First-principles data

α-AuO2F6, uniaxial [100] strain of -1%; r2SCAN+D3(BJ) (remark: doubtful: the average over energy may be far from the value at the Fermi level itself, and can even change the other way); electronic DOS in a window of about ±0.2 eV centered on the Fermi energy 0.695 states/eV per atom
rhombohedral Y3InN4 (space group R-3m, no. 166); PBEsol; Hill-averaged shear modulus GH 101.9 GPa; E_VRH 255.2 GPa; second-order elastic constant C11 329.6 GPa; second-order elastic constant C12 102.6 GPa; second-order elastic constant C13 91.43 GPa